Computed values

At the PBE0-D3(BJ)//ωB97X-D3(BJ) level, gaseous SnH2I2 (name: dihydridodiiodotin) (remark: not checked against measurements; probably a little low, as the bonds to iodine come out too short) shows a VEA of 0.49 eV and a first VDE of the corresponding monoanion of 2.80 eV.
According to B2GP-PLYP-D3(BJ)//ωB97X-D3(BJ), gaseous Ru(CO)3(NH3) (name: amminetricarbonylruthenium) (remark: not checked against measurements; an electronic state is unsure) has a VEA of 0.35 eV.
According to ωB97M-V//ωB97X-D3(BJ), gaseous FeI3 (name: iron triiodide) (remark: not checked against measurements; unsure, as CCSD(T) disagrees; probably a little low, as the bonds to iodine come out too short) has a VEA of 4.26 eV and a first VDE of the corresponding monoanion of 4.64 eV.
At the B2GP-PLYP-D3(BJ)//ωB97X-D3(BJ) level, gaseous AsI (name: arsenic monoiodide) (remark: not checked against measurements; probably a little low, as the bonds to iodine come out too short) shows a VEA of 1.30 eV and a first VDE of the corresponding monoanion of 1.45 eV.
According to B2GP-PLYP-D3(BJ)//ωB97X-D3(BJ), gaseous Re(O)Me (name: methyloxorhenium) (remark: not checked against measurements; spin-contaminated) has a VEA of 1.04 eV.
At the r²SCAN-D4//ωB97X-D3(BJ) level, gaseous FeI2(CO)2 (name: dicarbonyldiiodoiron) (remark: not checked against measurements; a ground state's spin is unsure; probably a little low, as the bonds to iodine come out too short) shows a VEA of 2.48 eV.
At the ωB97M-V//ωB97X-D3(BJ) level, gaseous NiO(OH) (name: hydroxooxonickel) (remark: not checked against measurements) shows a VEA of 2.73 eV, an adiabatic EA of 2.78 eV and a first VDE of the corresponding monoanion of 2.88 eV.
At the ωB97M-V//ωB97X-D3(BJ) level, gaseous CoO(OH) (name: hydroxooxocobalt) (remark: not checked against measurements) shows a VEA of 2.41 eV, an adiabatic EA of 2.48 eV and a first VDE of the corresponding monoanion of 2.58 eV.